r²SCAN gives CaPd12Sn3 (P4/mmm) a ħω_p (intraband, unscreened) of 2.61 eV, a smallest principal Drude plasma energy ħω_p of 2.27 eV, a −Re(ε)/Im(ε) at a wavelength of 633 nm of 0.25, an absorptance averaged over the solar spectrum in the opaque limit of 37 %, a daylight transmittance of a 10 nm film of 18 % and a hyperbolic bandwidth of 0.00 eV.
r²SCAN predicts that ScRh3B2 (P6/mmm) has a ħω_p (intraband, unscreened) of 4.04 eV, a smallest principal Drude plasma energy ħω_p of 3.53 eV, a position of the lowest plasmon resonance of 17.63 eV, a −Re(ε)/Im(ε) at a wavelength of 633 nm of 0.01, an absorptance averaged over the solar spectrum in the opaque limit of 48 % and a daylight transmittance of a 10 nm film of 30 %.
r²SCAN predicts that hexagonal HfCuGa (P6₃mc) has a ħω_p (intraband, unscreened) of 2.69 eV, a smallest principal Drude plasma energy ħω_p of 1.98 eV, a position of the lowest plasmon resonance of 14.32 eV, a −Re(ε)/Im(ε) at a wavelength of 633 nm of 0.03, an absorptance averaged over the solar spectrum in the opaque limit of 48 % and a daylight transmittance of a 10 nm film of 28 %.
r²SCAN predicts that orthorhombic ScPtCu (Cmcm) has a ħω_p (intraband, unscreened) of 4.71 eV, a smallest principal Drude plasma energy ħω_p of 4.20 eV, a position of the lowest plasmon resonance of 12.81 eV, a −Re(ε)/Im(ε) at a wavelength of 633 nm of 0.15, an absorptance averaged over the solar spectrum in the opaque limit of 36 % and a daylight transmittance of a 10 nm film of 29 %.
r²SCAN predicts that tetragonal Nb₅RhIr₄ (P4/mmm) has a ħω_p (intraband, unscreened) of 7.33 eV, a smallest principal Drude plasma energy ħω_p of 6.70 eV, a position of the lowest plasmon resonance of 13.20 eV, an absorptance averaged over the solar spectrum in the opaque limit of 36 %, a daylight transmittance of a 10 nm film of 13 % and a hyperbolic bandwidth of 0.00 eV.
r²SCAN predicts that tetragonal La₂CuGa₇ (P4mm) has a ħω_p (intraband, unscreened) of 3.49 eV, a smallest principal Drude plasma energy ħω_p of 2.38 eV, a position of the lowest plasmon resonance of 13.83 eV, a −Re(ε)/Im(ε) at a wavelength of 633 nm of 0.13, an absorptance averaged over the solar spectrum in the opaque limit of 36 % and a daylight transmittance of a 10 nm film of 17 %.
r²SCAN predicts that orthorhombic Sc₄IrPt₃ (Pmmm) has a ħω_p (intraband, unscreened) of 6.59 eV, a smallest principal Drude plasma energy ħω_p of 5.96 eV, a position of the lowest plasmon resonance of 2.61 eV, a transparency window width above the plasmon energy of 0.00 eV, a −Re(ε)/Im(ε) at a wavelength of 633 nm of 0.92 and an absorptance averaged over the solar spectrum in the opaque limit of 35 %.
r²SCAN predicts that orthorhombic Hf₃CAs (Cmcm) has a ħω_p (intraband, unscreened) of 3.35 eV, a smallest principal Drude plasma energy ħω_p of 2.79 eV, a position of the lowest plasmon resonance of 19.93 eV, an absorptance averaged over the solar spectrum in the opaque limit of 48 %, a daylight transmittance of a 10 nm film of 27 % and a hyperbolic bandwidth of 0.00 eV.
r²SCAN gives tetragonal PtCuAu₂ (P4mm) a ħω_p (intraband, unscreened) of 6.88 eV, a smallest principal Drude plasma energy ħω_p of 6.73 eV, a −Re(ε)/Im(ε) at a wavelength of 633 nm of 0.68, an absorptance averaged over the solar spectrum in the opaque limit of 30 %, a daylight transmittance of a 10 nm film of 28 % and a hyperbolic bandwidth of 0.00 eV.
r²SCAN gives monoclinic AgAuSn₂ (P2₁/m) a ħω_p (intraband, unscreened) of 6.06 eV, a smallest principal Drude plasma energy ħω_p of 5.65 eV, a position of the lowest plasmon resonance of 11.80 eV, a −Re(ε)/Im(ε) at a wavelength of 633 nm of 0.78, an absorptance averaged over the solar spectrum in the opaque limit of 24 % and a daylight transmittance of a 10 nm film of 17 %.
r²SCAN gives orthorhombic CaMgGa₃ (Cmcm) a ħω_p (intraband, unscreened) of 4.73 eV, a smallest principal Drude plasma energy ħω_p of 3.17 eV, a position of the lowest plasmon resonance of 13.03 eV, a −Re(ε)/Im(ε) at a wavelength of 633 nm of 0.01, an absorptance averaged over the solar spectrum in the opaque limit of 44 % and a daylight transmittance of a 10 nm film of 28 %.
r²SCAN predicts that Ca7Tl3N2 (Cmmm) has a ħω_p (intraband, unscreened) of 3.31 eV, a smallest principal Drude plasma energy ħω_p of 1.92 eV, a position of the lowest plasmon resonance of 7.69 eV, an absorptance averaged over the solar spectrum in the opaque limit of 55 %, a daylight transmittance of a 10 nm film of 37 % and a hyperbolic bandwidth of 0.67 eV.